DFT results

Calculations on NiBi2 (space group C2/m) with r2SCAN yield a minimum distance from Bi to its nearest neighbors of 2.717 Å and a longest center-to-vertex distance in the Bi coordination polyhedron of 2.929 Å.
Calculations on LaBiRuAlO₆ (space group #146) (at 3 GPa) with r2SCAN (remark: doubtful: two programs disagree under PBEsol) yield a minimum distance from Bi to its nearest neighbors of 2.357 Å and a longest center-to-vertex distance in the Bi coordination polyhedron of 2.408 Å.